Computed values

a-TiO2 (4.1 OH/nm²), tetrakis(dimethylamido)hafnium adsorbed on a full inhibitor layer of 3-hexyne (bound by hexyne + H* → C6H11*; 2.7 per nm²), 1.46 nm² cell
functional: transition-state theory on optB88-vdW//r²SCAN+rVV10
remark: not checked against measurements; one patch of a glass that a learned potential made; with estimated vibrations
log10 of the molecular desorption rate constant in s⁻¹ at 150 °C: 9.2
log10 of the molecular desorption rate constant in s⁻¹ at 250 °C: 11.1
log10 of the molecular desorption rate constant in s⁻¹ at 350 °C: 12.4

a-SiO2 (4.1 OH/nm²), MoO2Cl2 adsorbed on a full inhibitor layer of (dimethylamino)trimethylsilane (bound by SiMe3(NMe2) + H* → SiC3H9* + C2H7N; 2.8 per nm²), less one molecule per cell,, 1.45 nm² cell
functional: transition-state theory on HSE06-D3(BJ)//r²SCAN+rVV10
remark: not checked against measurements; one patch of a glass that a learned potential made; the slab has a lower form; with estimated vibrations
log10 of the molecular desorption rate constant in s⁻¹ at 250 °C: 11.8
log10 of the molecular desorption rate constant in s⁻¹ at 400 °C: 13.0

bare Ru(0001), tricarbonyl(2,3-dimethylbutadiene)ruthenium adsorbed on a full inhibitor layer of butanethiol (bound by BuSH → C4H9S* + ½ H2; 5.7 per nm²), 1.57 nm² cell
functional: transition-state theory on optB88-vdW//r²SCAN+rVV10
remark: not checked against measurements; with estimated vibrations
log10 of the molecular desorption rate constant in s⁻¹ at 150 °C: 12.2

Si(100)-2×1:H, with a single H on every dimer atom, dicarbonyl(methylcyclopentadienyl)(nitrosyl)molybdenum adsorbed, 1.18 nm² cell
functional: transition-state theory on ωB97M-V//r²SCAN+rVV10
remark: not checked against measurements
log10 of the molecular desorption rate constant in s⁻¹ at 150 °C: 10.5
log10 of the molecular desorption rate constant in s⁻¹ at 250 °C: 11.9
log10 of the molecular desorption rate constant in s⁻¹ at 350 °C: 12.8

a-HfO2 (6.7 OH/nm²), full inhibitor layer of trimethylamine (bound by NMe3 → NMe3*), 1.19 nm² cell, 1.7 molecules per nm²
functional: transition-state theory on ωB97M-V//r²SCAN+rVV10
remark: r2SCAN+rVV10 missed its lab check on layers' densities and losses; one more molecule would fit; one patch of a glass that a learned potential made; this layer may not form
log10 of the molecular desorption rate constant in s⁻¹ at 150 °C: 9.2
log10 of the molecular desorption rate constant in s⁻¹ at 250 °C: 10.7
log10 of the molecular desorption rate constant in s⁻¹ at 350 °C: 11.8
log10 of the molecular desorption rate constant in s⁻¹ at 450 °C: 12.5

a-Al2O3 (7.2 OH/nm²), full inhibitor layer of imidazole (bound by imidazole → imidazole*), 1.11 nm² cell, 1.8 molecules per nm²
functional: transition-state theory on r²SCAN+rVV10
remark: this method missed its lab check on layers' densities and losses; one more molecule would fit; one patch of a glass that a learned potential made; the slab has a lower form
log10 of the molecular desorption rate constant in s⁻¹ at 150 °C: 5.5
log10 of the molecular desorption rate constant in s⁻¹ at 250 °C: 7.7
log10 of the molecular desorption rate constant in s⁻¹ at 350 °C: 9.3
log10 of the molecular desorption rate constant in s⁻¹ at 450 °C: 10.3

amorphous Si3N4 with 4.3 NH2 and 4.3 NH per nm², tetrakis(tert-butoxo)hafnium adsorbed on a full inhibitor layer of acetylacetone (enol) (bound by Hacac + NH2* → C5H7O2* + NH3; 3.4 per nm²), 1.16 nm² cell
functional: transition-state theory on rev-vdW-DF2//r²SCAN+rVV10
remark: not checked against measurements; crowded by its periodic images; one patch of a glass that a learned potential made; the slab has a lower form; with estimated vibrations
log10 of the molecular desorption rate constant in s⁻¹ at 150 °C: 11.5

bare Cu(111), tetrakis(dimethylamido)hafnium adsorbed on a full inhibitor layer of thiophene (bound by thiophene → C4H3S* + ½ H2; 4.7 per nm²), less one molecule per cell,, 1.48 nm² cell
functional: transition-state theory on rev-vdW-DF2//r²SCAN+rVV10
remark: not checked against measurements; with estimated vibrations
log10 of the molecular desorption rate constant in s⁻¹ at 150 °C: 12.2

Cu2O(100) with 5.6 bridging OH/nm² (model of native copper oxide), tetrakis(dimethylamido)hafnium adsorbed on a full inhibitor layer of ethanol (bound by EtOH + OH* → C2H5O* + H2O; 5.6 per nm²), 1.43 nm² cell
functional: transition-state theory on optB88-vdW//r²SCAN+rVV10
remark: not checked against measurements; with estimated vibrations
log10 of the molecular desorption rate constant in s⁻¹ at 150 °C: 11.0
log10 of the molecular desorption rate constant in s⁻¹ at 250 °C: 12.5

pristine Mo(110), GaCl3 adsorbed on a full inhibitor layer of butanethiol (bound by BuSH → C4H9S* + ½ H2; 5.9 per nm²), 1.54 nm² cell
functional: transition-state theory on r²SCAN+rVV10
remark: not checked against measurements; with estimated vibrations
log10 of the molecular desorption rate constant in s⁻¹ at 150 °C: 12.3

amorphous MoO3 slab with a surface OH density of 4.1 per nm², modeling the native oxide on molybdenum, MoO2Cl2 adsorbed on a full inhibitor layer of butylphosphonic acid (bound by BuPO3H2 + OH* → PC4H10O3* + H2O; 3.4 per nm²), 1.46 nm² cell
functional: transition-state theory on r²SCAN+rVV10
remark: not checked against measurements; one patch of a glass that a learned potential made; with estimated vibrations
log10 of the molecular desorption rate constant in s⁻¹ at 250 °C: 11.7

hydroxylated monoclinic ZrO2(-111), with 4.5 bridging OH per nm², full inhibitor layer of pyridine (bound by pyridine → pyridine*), 1.33 nm² cell, 3.8 molecules per nm²
functional: transition-state theory on optB88-vdW//r²SCAN+rVV10
remark: r2SCAN+rVV10 missed its lab check on layers' densities and losses; this layer may not form
log10 of the molecular desorption rate constant in s⁻¹ at 150 °C: 5.0
log10 of the molecular desorption rate constant in s⁻¹ at 250 °C: 7.3
log10 of the molecular desorption rate constant in s⁻¹ at 350 °C: 8.8
log10 of the molecular desorption rate constant in s⁻¹ at 450 °C: 9.9